Calculated properties

We ran r2SCAN on cubic Mo₃AuN (Pm3̄m, no. 221) and found that its Mo-4d N(E_F) per eV per Mo atom is 1.15, its Au-5d N(E_F) per eV per Au atom is 0.24 and its N-2p N(E_F) per eV per N atom is 0.13.
When Y5ZrN6 (C2/m) is calculated with r2SCAN, the Y-4d N(E_F) per eV per Y atom is 0.20, the Zr-4d N(E_F) per eV per Zr atom is 0.26 and the N-2p N(E_F) per eV per N atom is 0.044.
We ran r2SCAN on cubic ScCoPdSn (F4̄3m, no. 216) and found that its Sc-3d N(E_F) per eV per Sc atom is 0.52, its Co-3d N(E_F) per eV per Co atom is 0.33, its Pd-4d N(E_F) per eV per Pd atom is 0.20, its Sn-5s N(E_F) per eV per Sn atom is 0.020 and its Sn-5p N(E_F) per eV per Sn atom is 0.28.
We ran r2SCAN on orthorhombic PdZnAl₃ (Cmce, no. 64) and found that its Pd-4d N(E_F) per eV per Pd atom is 0.073, its Zn-3d N(E_F) per eV per Zn atom is 0.009 and its Al-3p N(E_F) per eV per Al atom is 0.25.
When tetragonal Y₂Rh₅InGe₂ (P4/mbm, no. 127) is calculated with r2SCAN, the Y-4d N(E_F) per eV per Y atom is 0.19, the Rh-4d N(E_F) per eV per Rh atom is 0.24, the In-5s N(E_F) per eV per In atom is 0.028, the In-5p N(E_F) per eV per In atom is 0.14, the Ge-4s N(E_F) per eV per Ge atom is 0.054 and the Ge-4p N(E_F) per eV per Ge atom is 0.13.
When Ca2Pt3Al4Ge (P-4m2) is calculated with r2SCAN, the Ca-3d N(E_F) per eV per Ca atom is 0.40, the Pt-5d N(E_F) per eV per Pt atom is 0.22, the Al-3p N(E_F) per eV per Al atom is 0.43, the Ge-4s N(E_F) per eV per Ge atom is 0.079 and the Ge-4p N(E_F) per eV per Ge atom is 0.25.
When cubic ScNiIrAl (F4̄3m, no. 216) is calculated with r2SCAN, the Sc-3d N(E_F) per eV per Sc atom is 0.41, the Ni-3d N(E_F) per eV per Ni atom is 0.90, the Ir-5d N(E_F) per eV per Ir atom is 0.46 and the Al-3p N(E_F) per eV per Al atom is 0.32.
When tetragonal HfTi₂Pt₉ (P4/mmm, no. 123) is calculated with r2SCAN, the Hf-5d N(E_F) per eV per Hf atom is 0.085, the Ti-3d N(E_F) per eV per Ti atom is 0.53 and the Pt-5d N(E_F) per eV per Pt atom is 0.055.
When RuPdAs6 (C2/m) is calculated with r2SCAN, the Ru-4d N(E_F) per eV per Ru atom is 0.026, the Pd-4d N(E_F) per eV per Pd atom is 0.036, the As-4s N(E_F) per eV per As atom is 0.005 and the As-4p N(E_F) per eV per As atom is 0.017.
We ran r2SCAN on MnIr4Al3 (I4/mmm) and found that its Mn-3d N(E_F) per eV per Mn atom is 0.22, its Ir-5d N(E_F) per eV per Ir atom is 0.17 and its Al-3p N(E_F) per eV per Al atom is 0.072.
We ran r2SCAN on Sc4V2Zn3C3 (C2/c) and found that its Sc-3d N(E_F) per eV per Sc atom is 0.57, its V-3d N(E_F) per eV per V atom is 0.99, its Zn-3d N(E_F) per eV per Zn atom is 0.010 and its C-2p N(E_F) per eV per C atom is 0.10.
We ran r2SCAN on orthorhombic ScTa₄B₆ (Cmmm, no. 65) and found that its Sc-3d N(E_F) per eV per Sc atom is 0.24, its Ta-5d N(E_F) per eV per Ta atom is 0.32 and its B-2p N(E_F) per eV per B atom is 0.045.
We ran r2SCAN on tetragonal Zr₄RhCu (I422, no. 97) and found that its Zr-4d N(E_F) per eV per Zr atom is 1.18, its Rh-4d N(E_F) per eV per Rh atom is 0.34 and its Cu-3d N(E_F) per eV per Cu atom is 0.12.
When tetragonal Mg₄TiZn₅ (P4/mmm, no. 123) is calculated with r2SCAN, the Ti-3d N(E_F) per eV per Ti atom is 1.41 and the Zn-3d N(E_F) per eV per Zn atom is 0.008.
We ran r2SCAN on hexagonal Ca₃PdSn₅ (P6̄2m, no. 189) and found that its Ca-3d N(E_F) per eV per Ca atom is 0.22, its Pd-4d N(E_F) per eV per Pd atom is 0.32, its Sn-5s N(E_F) per eV per Sn atom is 0.096 and its Sn-5p N(E_F) per eV per Sn atom is 0.33.
When rhombohedral Ti₆SnN (R3̄m, no. 166) is calculated with r2SCAN, the Ti-3d N(E_F) per eV per Ti atom is 0.57, the Sn-5s N(E_F) per eV per Sn atom is 0.004, the Sn-5p N(E_F) per eV per Sn atom is 0.051 and the N-2p N(E_F) per eV per N atom is 0.031.